sodium antimonite (NaSbO$_{2}$) [R-3m] by GGA-PBEsol => bulk modulus K 79 GPa
ordered InGa$_{0.5}$Al$_{0.5}$O$_{3}$ [Cm] by MACE-MPA-0 (machine-learned potential) => bulk modulus K 145 GPa
In5Al2PAs6 [Imm2] by PET-OMat-S+D3(BJ) (machine-learned potential) => bulk modulus K 60 GPa
CuBi2O6 [P42/mnm] by SevenNet-l3i5 (machine-learned potential) => bulk modulus K 121 GPa